ScMnPt2 (space group I4/mmm); SevenNet-l3i5 (machine-learned potential); lowest optical phonon at the zone centre (negative if imaginary): 86.85 cm⁻¹
Ta6CrRu (space group I4/mmm); MACE-MPA-0 (machine-learned potential); lowest optical phonon at the zone centre (negative if imaginary): 102.2 cm⁻¹
Rb2KCoH6 (space group Fm-3m); DFT-PBEsol; lowest optical phonon at the zone centre (negative if imaginary): 86.51 cm⁻¹
Sr2CaAg3 (space group P-3m1); PET-OMAD-S (machine-learned potential); lowest optical phonon at the zone centre (negative if imaginary): 37.30 cm⁻¹
BaIr2As2 (space group I4/mmm); MACE-MPA-0 (machine-learned potential); lowest optical phonon at the zone centre (negative if imaginary): 50.97 cm⁻¹
AuGaS2 (space group R-3m); SevenNet-0 (machine-learned potential); lowest optical phonon at the zone centre (negative if imaginary): 52.12 cm⁻¹
MnCo4Ni4 (space group I4/mmm); DFT-PBEsol; lowest optical phonon at the zone centre (negative if imaginary): 174.2 cm⁻¹
InAl2P2As (space group P63mc); DFT-PBEsol; lowest optical phonon at the zone centre (negative if imaginary): 32.44 cm⁻¹
MgY2Sc (space group P4mm); DFT-PBEsol; lowest optical phonon at the zone centre (negative if imaginary): 100.1 cm⁻¹
MnFeSi (space group P-62m); DFT (r2SCAN); lowest optical phonon at the zone centre (negative if imaginary): 137.8 cm⁻¹
Ba2GeNAs (space group P2_1/m); PET-MAD-S 1.6 (machine-learned potential); lowest optical phonon at the zone centre (negative if imaginary): 50.67 cm⁻¹
BaRuIrGe2 (space group I-4m2); DFT-PBEsol; lowest optical phonon at the zone centre (negative if imaginary): 100.6 cm⁻¹
Ba2BiI (space group R-3m); SevenNet-l3i5 (machine-learned potential) (remark: doubtful: it relaxed to a cell whose proportions differ from the given one's by over 8%); lowest optical phonon at the zone centre (negative if imaginary): 47.39 cm⁻¹
IrCu (space group P4/nmm); DFT-PBEsol; lowest optical phonon at the zone centre (negative if imaginary): 120.5 cm⁻¹
Pt3Au2Cu4 (space group C2/m); PET-OMat-S (machine-learned potential); lowest optical phonon at the zone centre (negative if imaginary): 57.25 cm⁻¹
MoCo3Ni4 (space group I4/mmm); SevenNet-l3i5 (machine-learned potential); lowest optical phonon at the zone centre (negative if imaginary): 126.9 cm⁻¹